Simulation summary

- CsNa₂LiCl₄ [Cmcm]: r2SCAN+rVV10 distance to the next valence band 0.01 eV